Simulation summary

With r2SCAN, we obtain for a Ga atom (bonded to 4 O; 3.16 Å from the defect) at interstitial H (charge -1; as H on metal; nearest metals In at 1.8 Å, Zn at 1.9 Å, Zn at 2.5 Å, Zn at 3.0 Å and Zn at 3.0 Å) in amorphous oxide with a metal composition of In:Ga:Zn = 1:3:6 (remark: such values missed their lab check; a learned potential made the glass; usually not the lowest form at this charge) a ⁷¹Ga quadrupole coupling C_Q (eQV_zz/h) of -15.1 MHz and a η (EFG) of 0.70.
With RPBE//rev-vdW-DF2, we obtain for the reaction Mo((CH3)3CN)2Cl2* → Mo((CH3)3CN)2Cl* + Cl* on Mo(110) precovered with 24.0 B per nm² (1.75 nm² cell) (remark: an adsorbed state may be short-lived; the barrier may be far too high, as the path may not begin at the reactant's lowest pose; the search may have missed a lower arrangement of the layer; no saddle was found on the path) an Ea along the proposed path (from the adsorbed reactant) of 0.59 eV.